DFT results

Compound & Space group & System & Theory & Computed electronic band gap [eV] & experimental value \\
\hline
wurtzite AlN & P63mc & +1% uniaxial strain along [1-100] & DFT-PBE & 4.11 & unstrained AlN (P63mc): band gap 6.28 eV \\